1. combined attack of H3PO4(aq) and H3O⁺(aq) that cleaves the Si–N bond in silicon nitride modeled as the cluster Si(NHSiH3)2(OH)-NHSiH3, 3 further explicit waters, etchant at 1 mol/L, its parts already together, associative path: r²SCAN-D4/SMD//B3LYP-D4 (remark: this method missed its lab check; the change with temperature is unreliable; ωB97M-V's Si-N barriers are far below those from measured etch rates) log10 of the pseudo-first-order Eyring rate constant per bond in s⁻¹ at 80 °C and 1 mol/L preassociated etchant 5.3, log10 of the pseudo-first-order Eyring rate constant per bond in s⁻¹ at 160 °C and 1 mol/L preassociated etchant 4.8
2. gas-phase reaction CuCl(NCMe) → CuCl + MeCN, NCMe: acetonitrile: CCSD(T)//PBE0-D3(BJ) BDE_298 186.2 kJ mol⁻¹
3. BCl3 adsorbed on the clean NiSi(010) surface, indexed in the Pnma setting with b shortest, coverage 0.89 per nm², intact: r²SCAN+rVV10 (remark: the thin slab distorts; the surface is metastable, as it has a lower form; at best metastable, as a reacted form is lower in r2SCAN+rVV10) shortest Cl-Ni bond length between adsorbate and surface 2.40 Å, shortest Cl-Si bond length between adsorbate and surface 2.29 Å, shortest B-Si bond length between adsorbate and surface 2.08 Å, largest change in B–Cl bond distance upon adsorption 0.307 Å
4. scission of chemisorbed RuH2(PF3) into adsorbed RuH2 and adsorbed PF3 on CsCl-type RuSi(110) with Ru/Si termination: RPBE//rev-vdW-DF2 (remark: no saddle was found on the path) top of the proposed energy profile, referenced to the adsorbed reactant 0.78 eV
5. pristine RuAl(110), surface Ru atom (bonded to 6 Al and 4 Ru, and to F of the adsorbate; level with the adsorbate-free surface's top heavy atom) beside reacted XeF2 (split into Xe (on Ru), F (on Al) and F (on Al and Ru)), coverage 1.00 per nm²: PBEsol ΔSCF on r²SCAN+rVV10 geometries (remark: its lab check passed, but had no case like this; its calibration, in a metal, may not carry over; other products may be lower) Ru 3d5/2 core-level binding energy relative to E_F (calibrated against one experimental peak) 278.56 eV
6. Si4O5N2 on a Si(001) substrate, Si dangling bond (backed by three Si, a centre of the Pb family) with added Cl near the interface, 0.9 Å into the Si from interface 1: HSE (remark: one site in one model; the site was built around H, so may be tight; a lower structure may be missing; not checked against measurements) defect passivation energy with chemical potentials set by Cl2 molecules (Fermi energy at Si midgap, negative if exothermic) -0.93 eV, ΔE_pass (from HCl, 1/2 H2 released, E_F at Si midgap, negative if exothermic) 0.05 eV
7. the reaction dmpd* + O* → CH3C(CH2)CHC(CH2)CH2* + OH* on Ru(10-15), dmpd: 2,4-dimethylpentadienyl: harmonic transition-state theory on rev-vdW-DF2 (remark: this method missed its lab check on barriers) log10 of the forward rate constant in site⁻¹ s⁻¹ at 200 °C and unit coverages -4.5, log10 of the forward rate constant in site⁻¹ s⁻¹ at 300 °C and unit coverages -1.5, log10 of the forward rate constant in site⁻¹ s⁻¹ at 400 °C and unit coverages 0.7, log10 of the backward rate constant in site⁻¹ s⁻¹ at 300 °C and unit coverages 0.8
8. aqueous species HfF3(OH)2(H2O)⁻, octahedral, singlet: ωB97M-V/SMD//B3LYP-D4 with 12 explicit outer waters total intrinsic atomic orbital (IAO) charge on the outer waters -0.23 e
9. CH3CH2CH3 adsorbed on Si-terminated tetragonal WSi2(112): rev-vdW-DF2 C-C bond length of the adsorbed species 1.53 Å
10. cubic MgCu4In in F-43m: HSE (remark: not checked against measurements) ρ₀λ figure of merit in the constant-mean-free-path approximation 7.93 ×10⁻¹⁶ Ω m²
11. gaseous SiH3I⁺, doublet, cation of: iodosilane: ωB97X-D3(BJ) zero-point energy E_ZP 0.674 eV, lowest normal-mode frequency (harmonic) 278 cm⁻¹, highest normal-mode frequency (harmonic) 2349 cm⁻¹
12. amorphous Si3N4 with 4.3 NH2 and 4.3 NH per nm², reaction N-H* + Mo(PhEt)2 → N-Mo(PhEt)(PhEt·H)* (Mo(PhEt)2 = bis(ethylbenzene)molybdenum), 1.16 nm² cell, gas at 10 Pa: transition-state theory on rev-vdW-DF2//r²SCAN+rVV10 (remark: this method missed its lab check on sticking probabilities; a lower path may exist; a structure isn't fully relaxed; crowded by its periodic images; its edge-sharing tetrahedra may be unusually reactive; one patch of a glass that a learned potential made; the product can fall back, so it assumes a further step that takes 1 s; the slab has a lower form; with estimated vibrations) log10 of the net rate per site in s⁻¹ at 150 °C, for this reaction in the absence of competing ones -20.6, log10 of the net rate per site in s⁻¹ at 250 °C, for this reaction in the absence of competing ones -19.7, log10 of the net rate per site in s⁻¹ at 350 °C, for this reaction in the absence of competing ones -19.1, log10 of the net rate per site in s⁻¹ at 450 °C, for this reaction in the absence of competing ones -18.7
13. La-doped layered hexagonal AlN (16.7% of cation sites, layers held flat), stress-free, one quasi-random Al40La8N48 cell: GGA-PBEsol (remark: not checked against measurements) unit-cell edge length a 3.463 Å, lattice constant c 4.440 Å
14. polar orthorhombic HfO2 doped with 6.25% Al (cation-site basis) with both compensating (1.56%) and uncompensated (1.56%) vacancies on the O sites, stress-free, one quasi-random Hf30Al2O62 cell: GGA-PBEsol (remark: not checked against measurements) one third of the trace of the static dielectric tensor at fixed strain 23.5, mean high-frequency relative permittivity 5.27, long-axis (a) static dielectric constant, strain-clamped 20.7, clamped static relative permittivity along b 24.6, static k value along the polar c axis at fixed strain 25.3
15. an isolated pair of neutral Mn and Xe atoms, lowest electronic state found, spin-unrestricted: scalar-relativistic r²SCAN net number of unpaired electrons at 3.5 Å 5, net number of unpaired electrons at 3.75 Å 5
16. gas-phase dissociation Ni(CO)(CNMe)⁺ → Ni(CO) + CNMe⁺, CNMe: methyl isocyanide: ωB97M-V//ωB97X-D3(BJ) (remark: not checked against measurements; unsure, as CCSD(T) disagrees; the double hybrid and the other functionals disagree) energy change on dissociation at 0 K 7.21 eV
17. N on O's site in amorphous In-Zn oxide (In:Zn = 1:5), at an O site originally bonded to Zn at 1.96 Å, Zn at 1.98 Å, Zn at 2.00 Å, In at 2.23 Å: HSE (remark: a learned potential made the glass; not checked against measurements, and a related check on crystals missed; one site in one model) reaction energy E_r for occupying the vacant O site from ½N2 (charge state going from 0 to -1, electron chemical potential at the CBM, negative if downhill) 0.52 eV, reaction energy E_r for occupying the vacant O site from ½N2 (charge state going from +2 to -1, electron chemical potential at the CBM, negative if downhill) 0.33 eV
18. Ga/Y co-substituted wurtzite AlN with cation-site fractions of 16.7% Ga and 16.7% Y, stress-free, one quasi-random Al32Ga8Y8N48 cell: r²SCAN+rVV10 (remark: this method missed its lab check) electromechanical coupling coefficient k_t² 8.5 %
19. Al(CH3CH(CH2)CH3)2Cp adsorbed on Al-terminated Al3Ti(110): optB88-vdW//rev-vdW-DF2 (remark: the same calculation in rev-vdW-DF2 missed its lab check) formation energy E_f with respect to Al(CH3CH(CH2)CH3)2Cp(g) -1.00 eV, formation energy referenced to solid Al and gas-phase CH4 and H2 9.66 eV
20. a free-standing (101) film of 5 cation layers cut from tetragonal (P42/nmc) ZrO2, indexed on a 3.6 × 3.6 × 5.2 Å cell, with 1 HF taken up on each face per 45 Å² cell: r²SCAN on r²SCAN+rVV10 geometries (remark: not checked against measurements) E_surf (mean of both faces, relative to the crystal and free HF at 0 K) 0.44 J/m², formation energy relative to monoclinic P21/c bulk and gas-phase HF at 0 K 204.5 meV per cation, polymorph energy of the bulk from which the slab was cut, measured from the monoclinic (P21/c) bulk 79.8 meV per cation, average adsorption energy E_ads per HF molecule, referenced to the clean slab (negative if favourable) -2.268 eV
21. gaseous ZnMe(OSiMe3)⁺, doublet, cation of: methyl(trimethylsiloxo)zinc: ωB97X-D3(BJ) Hirshfeld atomic charge of Zn 0.63 e, sum of Hirshfeld atomic charges over the CH3 ligand -0.11 e, Hirshfeld charge on the trimethylsiloxo ligand 0.48 e, integrated spin density on the Zn atom (Hirshfeld partitioning) 0.01, Hirshfeld-partitioned spin population of the methyl fragment 0.00, Hirshfeld spin population on the trimethylsiloxo ligand 1
22. (110) MgF2, reaction Mg(OCH3)* + F* → Mg vacancy + MgF(OCH3)(g) at a top Mg atom (originally bonded to 5 F), 1.58 nm² cell: rev-vdW-DF2//r²SCAN+rVV10 (remark: not checked against measurements) E_des(etch product) 5.46 eV
23. quartz (silica) in P3_221, C–Mg complex (C_O–Mg_Si), charge -1, spin 1/2, about C1 symmetry, nucleus: C with 1 O at 1.40 Å, 1 Si at 1.79 Å and 1 Mg at 2.06 Å, part of the defect and with the most spin: PBEsol on HSE06 geometries isotropic ¹³C hyperfine coupling constant 59.9 MHz, ¹³C anisotropic hyperfine parameter b (A∥ = a + 2b) 64.4 MHz, local spin population from Voronoi analysis 0.714 electrons
24. gas-phase reaction B(OiPr)3 + H2S → B(OiPr)2(SH) + iPrOH: ωB97M(2)//PBE0-D3(BJ) (remark: not checked against measurements) ΔrH(298 K) 69.4 kJ mol⁻¹
25. gaseous Al(NH2), name: amidoaluminium: ωB97M-V//ωB97X-D3(BJ) cation relaxation energy (E_relaxed − E_neutral geometry) -0.08 eV
26. surface decomposition of SiBr2* to SiBr* + Br* on the Si termination of TiSi2(111) in the C54 phase: r²SCAN+rVV10//rev-vdW-DF2 (remark: not checked against measurements) ΔE_rxn (species adsorbed separately) 0.03 eV
27. gas-phase insertion Ti(N(CH3)2)2Cl2 + SiH2 → Ti(N(CH3)2)2(SiH2Cl)Cl: r²SCAN-D4//ωB97X-D3(BJ) (remark: the same calculation in ωB97M-V missed its lab check on transition metals' reaction enthalpies) reaction enthalpy ΔH_r (298 K) -161.7 kJ mol⁻¹
28. silicon oxidation by aqueous H2O2 in the cluster approximation (Si-Si bond of Si(SiH3)2(OH)-SiH3), no further explicit waters, etchant at 1 mol/L, one-step oxidation: B3LYP-D4/C-PCM (remark: this method missed its lab check; a closed shell was kept, though an open one is lower) Gibbs free energy increase at 25 °C between the two points that define the ωB97M-V barrier 122.4 kJ mol⁻¹
29. elementary step *SiIOC(CH3)(CHC(CH3)(O)) → *acac + *SiI over CoSi2(111) (Si-terminated), acac: acetylacetonate: rev-vdW-DF2 (remark: not checked against measurements) ΔE_rxn (species adsorbed separately) 0.43 eV
30. cubic germanium (Ge) in Fd-3m, Ge recoil, bonded to 4 Ge, 144-atom cell at 0 K, kicked along [-1 -0.52 -0.09], 43° from pointing at a bonded neighbour, on a line that passes 1.2 Å from the Ge atom 3.8 Å ahead, one trajectory after a recoil of 17.2 eV: r²SCAN molecular dynamics excess potential energy over the defect-free crystal at t = 6.33 fs 0.99 eV, excess potential energy over the defect-free crystal at t = 8.05 fs 1.55 eV, excess potential energy over the defect-free crystal at t = 11.58 fs 2.89 eV, excess potential energy over the defect-free crystal at t = 19.24 fs 4.90 eV, excess potential energy over the defect-free crystal at t = 27.63 fs 4.90 eV, excess potential energy over the defect-free crystal at t = 41.17 fs 6.96 eV
31. the gas-phase dissociative electron attachment e⁻ + IrOCl3 → IrOCl2 + Cl⁻: PBE0-D3(BJ)//ωB97X-D3(BJ) (remark: not checked against measurements) thermochemical onset at 0 K -1.42 eV
32. cubic Al3Lu in Pm-3m, vacancy-mediated Lu self-diffusion jump, 4.16 Å jump with fractional vector 1, 0, 0: r²SCAN (remark: not checked against measurements; another atom leaves its site on the way) forward hop barrier 4.44 eV